Calculated properties

When near-interface trivalent silicon (two Si back bonds, one O back bond), SiO2 on Si(001) (1.2 Å into the Si from interface 1, total charge 0, reaction: Si-F + H2O → Si-OH + HF) is calculated with RPBE (remark: one path at one site in one model; not checked against measurements), the energy of the initial state relative to the neutral passivated site alone and H2O in the gas is -0.14 eV, the energy of the transition state relative to the neutral passivated site alone and H2O in the gas is 1.69 eV and the energy of the final state relative to the neutral passivated site alone and H2O in the gas is 0.62 eV. We ran r2SCAN+rVV10 on a Si dangling bond (backed by two Si and one O) near the interface of HfO2 on Si(001) (0.4 Å into the Si from interface 1, the upper (001) face of Si against HfO2, total charge 0, reaction: Si-F + H2O → Si-OH + HF) (remark: one path at one site in one model; an end point may not be fully relaxed; not checked against measurements) and found that its energy of the initial state relative to the neutral passivated site alone and H2O in the gas is -0.28 eV and its energy of the final state relative to the neutral passivated site alone and H2O in the gas is 0.35 eV. We ran r2SCAN+rVV10 on a trivalent silicon defect (neighbors: 2 Ge + 1 Si) near the interface of Si-lattice-matched strained Si0.75Ge0.25(001) with a HfO2-on-SiO2 dielectric (0.6 Å into the Si0.75Ge0.25 from interface 4, the lower (001) face of Si0.75Ge0.25 against SiO2, total charge 0, reaction: Si-H + H2O → Si-OH + H2) (remark: one path at one site in one model; not checked against measurements) and found that its energy of the initial state relative to the neutral passivated site alone and H2O in the gas is 0.02 eV, its energy of the transition state relative to the neutral passivated site alone and H2O in the gas is 1.56 eV and its energy of the final state relative to the neutral passivated site alone and H2O in the gas is -0.15 eV. We ran r2SCAN+rVV10 on a Si dangling bond (backed by one Ge, one O and one Si) near the interface of SiO2 on Si0.5Ge0.5(001) strained to Si (0.7 Å into the Si0.5Ge0.5 from interface 2, total charge 0, reaction: Si-H + H2O → Si-OH + H2) (remark: one path at one site in one model; an end point may not be fully relaxed; not checked against measurements) and found that its energy of the initial state relative to the neutral passivated site alone and H2O in the gas is -0.05 eV, its energy of the transition state relative to the neutral passivated site alone and H2O in the gas is 1.45 eV and its energy of the final state relative to the neutral passivated site alone and H2O in the gas is 0.02 eV. When a Si dangling bond (backed by three C) near the interface of SiO2 on 4H-SiC(11-20) (0.8 Å into the 4H-SiC from interface 1, total charge 0, reaction: Si-H + H2O → Si-OH + H2) is calculated with RPBE (remark: one path at one site in one model; the reactants have a lower arrangement; not checked against measurements), the energy of the initial state relative to the neutral passivated site alone and H2O in the gas is 0.57 eV.